{"compound": "KY₂AsTe₂", "space_group": "P3̄m1, #164", "method": "HSE06", "calculated VBM–CBM gap [eV]": 0.83}
{"compound": "GaAl₂Se₃", "space_group": "P6₃/mcm, #193", "method": "r²SCAN+D4", "calculated VBM–CBM gap [eV]": 1.64}
{"compound": "Tl₂GeO₃", "space_group": "P2₁/c, #14", "method": "DD-r²SCANH with spin-orbit coupling", "calculated VBM–CBM gap [eV]": 3.88}
{"compound": "Zn₄Be₁₆Se₁₉", "space_group": "I4̄, #82", "method": "HSE06", "calculated VBM–CBM gap [eV]": 3.19}
{"compound": "SnV(BO3)2", "space_group": "R-3", "method": "r2SCAN", "calculated VBM–CBM gap [eV]": 0.91}
{"compound": "Ba2HfTe4", "space_group": "Pbam", "method": "r²SCAN+rVV10", "calculated VBM–CBM gap [eV]": 0.69}
{"compound": "Pb3S2F2", "space_group": "I213", "method": "HSE06", "calculated VBM–CBM gap [eV]": 2.63}
{"compound": "Sc₂SnS₄", "space_group": "Pnma, #62", "method": "HSE06", "calculated VBM–CBM gap [eV]": 2.04}